Computed values

| compound | space group | case | theory | result |
|---|---|---|---|---|
| PbSn4SeTe4 | Fmm2 | Sb substituting for Te (site 2 of 4), 1 in 12 | revPBE | calculated energy separation between the highest filled and lowest empty states 0.000 eV |
| S | P3_221 | substitutional antimony, sublattice concentration 1/27 | HSE06@PBE | calculated energy separation between the highest filled and lowest empty states 1.540 eV; total spin magnetic moment of the cell 1 μ_B; largest on-site spin moment 0.282 μ_B |
| CrOBr | Pmmn | - | LDA | calculated energy separation between the highest filled and lowest empty states 0.156 eV |
| CdCl2-type NiI2 | - | - | vdW-DF-cx | calculated energy separation between the highest filled and lowest empty states 0.190 eV |
| Al3PAsSb | P3m1 | silicon on the aluminum site (next to 3 As and 1 Sb), 8.33% Si doping | PBEsol+D3(BJ) | calculated energy separation between the highest filled and lowest empty states 0.000 eV |
| TiSi4C5 | R3m | nitrogen on the carbon site (site 4 of 5), 6.67% N doping | LDA | calculated energy separation between the highest filled and lowest empty states 0.000 eV |
| ordered GaTe0.5Se0.5 | R3m | bismuth on the tellurium site, -1.2% biaxial strain in the (0001) plane (indexed on the ordered cell), 25% Bi doping | rev-vdW-DF2 | calculated energy separation between the highest filled and lowest empty states 0.000 eV |
| Ga4P2AsSb | R3m | Se substituting for Sb, 1 in 4 | PBE | calculated energy separation between the highest filled and lowest empty states 0.000 eV |